Simulation summary

Q: What does MACE-MPA-0 (machine-learned potential) give for wolframite-type scandium tantalate (010) (P2/c) (11.3 Å film)?
A: The surface formation energy is 0.77 J/m2.

Task: estimate the DFT (PBEsol) result for a (110) film of CoFe (about 12 Å thick, with Al for the outermost Fe).
Answer: work function Φ 4.70 eV

Q: What does HSE03 give for a freestanding sheet of SeTe2Y2?
A: The electron affinity is 4.80 eV.

Q: What does DFT (r2SCAN) give for Ge4SnTe5 (Cm)?
A: The enthalpy of formation is -0.07 eV atom⁻¹.

Task: estimate the MACE-MPA-0 (machine-learned potential) result for Al2GaN3 (Cm).
Answer: average volume per atom 11.0 Å³/atom

Task: estimate the DFT (r2SCAN) result for a neutral Ga vacancy (site 1 of 2) in In2GaN3 (P3m1) (36-atom cell).
Answer: total magnetization of the cell 3 μ_B and largest local magnetic moment (spin contribution) 0.513 μ_B

Q: What does PBE+D3(BJ) give for a freestanding sheet of GeS2Se4Sn2 (Cm) (1 layer)?
A: The calculated electronic band gap is 0.38 eV.

Task: estimate the PBE+D3(BJ) result for SSeZr (P-3m1) (remark: doubtful).
Answer: electronic density of states near the Fermi level (within about 0.2 eV) 0.236 states/eV per atom